At the r2SCAN meta-GGA level, Na3PO4 (space group Pmn21) shows a high-frequency dielectric constant ε_∞ (r2SCAN) of 2.17.
According to r2SCAN meta-GGA, double perovskite strontium iron molybdenum oxide (space group #87) has a formation energy per atom of -2.59 eV/atom.
According to r2SCAN+rVV10, Cs₃Si₅H (space group #194) has a calculated minimum vertical gap between the valence and conduction bands of 1.81 eV.
According to r2SCAN meta-GGA, Cs₂AgTeCl (space group #194) has a total magnetic moment per atom of 0.00 μB/atom.